Calculated properties

1. Y6IrAg5 (Cmmm): r2SCAN meta-GGA DOS at the Fermi level 0.64 per eV per atom
2. ordered LaPt₂As₁.₅P₀.₅ (P4̄m2): r2SCAN meta-GGA DOS at the Fermi level 0.27 per eV per atom
3. Ni₅P (C2/m): r2SCAN meta-GGA DOS at the Fermi level 0.91 per eV per atom
4. Cu₂Ge₂La₃Ni₂Si₂ (Immm): r2SCAN meta-GGA DOS at the Fermi level 0.53 per eV per atom
5. Ga₃Ru₂Sr₂ (C2/m): r2SCAN meta-GGA DOS at the Fermi level 0.57 per eV per atom
6. Ba2ZnIn3Sn4 (P-4m2): r2SCAN meta-GGA DOS at the Fermi level 0.26 per eV per atom
7. CrCsO₈P₂ (C2/m): r2SCAN+U DOS at the Fermi level 0.20 per eV per atom
8. MgIn2GaSn2 (Ibam): r2SCAN meta-GGA DOS at the Fermi level 0.32 per eV per atom
9. ordered Sc₃SiTe₁.₅Se₀.₅ (C2/m): r2SCAN meta-GGA DOS at the Fermi level 0.41 per eV per atom
10. shandite-type In₂Ni₃Se₂: r2SCAN meta-GGA DOS at the Fermi level 0.53 per eV per atom
11. Ni₂YZn₄ (P4₂/mnm): r2SCAN meta-GGA DOS at the Fermi level 0.40 per eV per atom
12. As₄ScY₃ (Cmmm): r2SCAN meta-GGA DOS at the Fermi level 0.080 per eV per atom
13. Ga₄Zn₃ (R3̄): r2SCAN meta-GGA DOS at the Fermi level 0.35 per eV per atom
14. Cl₈Fe₃K (C2/m): r2SCAN+U+rVV10 DOS at the Fermi level 0.67 per eV per atom
15. Cs3K2OsO6 (C2/m): r2SCAN meta-GGA DOS at the Fermi level 0.28 per eV per atom
16. TiIrO4 (Cmmm): r2SCAN meta-GGA DOS at the Fermi level 0.38 per eV per atom
17. Ti6Sn2N (Fm-3m): r2SCAN meta-GGA DOS at the Fermi level 0.47 per eV per atom
18. GdHfN₂ (R3̄m): r2SCAN meta-GGA DOS at the Fermi level 0.24 per eV per atom
19. Cu₅Y₂Zn₅ (Pmmm): r2SCAN meta-GGA DOS at the Fermi level 0.50 per eV per atom
20. Al₂Au₅Ca₂ (P4/mmm): r2SCAN meta-GGA DOS at the Fermi level 0.33 per eV per atom
21. CoMnTi₄ (P4/mmm): r2SCAN meta-GGA DOS at the Fermi level 0.92 per eV per atom
22. Y3Al5 (Pnma): r2SCAN meta-GGA DOS at the Fermi level 0.52 per eV per atom
23. Pt5SnGe (P4/mmm): r2SCAN meta-GGA DOS at the Fermi level 0.12 per eV per atom
24. CuZn₂ (Cmcm): r2SCAN meta-GGA DOS at the Fermi level 0.23 per eV per atom
25. Ga₈Mg₂Pt (P4/mmm): r2SCAN meta-GGA DOS at the Fermi level 0.34 per eV per atom
26. ZrPdGe (Pnma): r2SCAN meta-GGA DOS at the Fermi level 0.062 per eV per atom
27. CuLaPt₂Sc (I4̄m2): r2SCAN meta-GGA DOS at the Fermi level 0.47 per eV per atom
28. AuNiPdZn (F4̄3m): r2SCAN meta-GGA DOS at the Fermi level 0.51 per eV per atom
29. Ba2W2N5 (C2/m): r2SCAN meta-GGA DOS at the Fermi level 0.12 per eV per atom
30. Au₃Mg₅Sr (Cmcm): r2SCAN meta-GGA DOS at the Fermi level 0.43 per eV per atom
31. As₂PtSr₂ (C2/m): r2SCAN+rVV10 DOS at the Fermi level 0.34 per eV per atom
32. YRh3Si7 (R-3c): r2SCAN meta-GGA DOS at the Fermi level 0.12 per eV per atom